Calculated properties

formula; case; functional; remark; indium-115 quadrupolar coupling C_Q [MHz]
low-density amorphous InGaZnO₄ (5.24 g/cm³); "In atom (bonded to 6 O; to 5 O without the defect; 3.34 Å from the defect) at an O vacancy (charge +2; the missing O was bonded to 2 In and 2 Zn; nearest metals Zn at 2.3 Å, In at 2.5 Å, Zn at 3.1 Å, Ga at 3.3 Å and In at 3.3 Å)"; HSE06 on r2SCAN geometries; "such values missed their lab check, which had only other elements; a learned potential made the glass"; 327